Calculated properties

Q: What does r²SCAN+rVV10 give for a free-standing (011) film of 8 cation layers cut from polar orthorhombic (Pca21) ZrO2 (polar axis c, with 3 × (O replaced by NH) on each face per 38 Å² cell) (remark: not checked against measurements; it may have no barrier to the lower form; only metastable)?
A: The mean bond length of N bound to 4 cations (inside the film) is 2.17 Å and the mean Bader charge of N bound to 4 cations (inside the film) is -1.69 e.

Q: What does r²SCAN+rVV10 give for a (110) slab in vacuum with 16 cation layers cleaved from bulk rock-salt AlN (space group Fm-3m) (clean slab) (remark: not checked against measurements)?
A: The mean cation–N bond length for 4-coordinate N at the surface is 1.97 angstrom and the mean Bader charge qB of μ_4-N at the surface is -2.27 e.